First-principles data

reaction Ir(MeCp)(chd)* + O* → Ir(cyclo[CH2CHCHCHCHCH])(MeCp)* + OH* on Ir(211), chd: 1,3-cyclohexadiene by RPBE//rev-vdW-DF2 (remark: a much lower path may exist) → energy barrier measured from the isolated adsorbed reactants 2.12 eV
HI* + Cl* → HCl* + I* on Ru(0001) by r2SCAN+rVV10//rev-vdW-DF2 (remark: the same calculation in rev-vdW-DF2 missed its lab check; a lower minimum lies just before the saddle) → energy barrier measured from the isolated adsorbed reactants 0.00 eV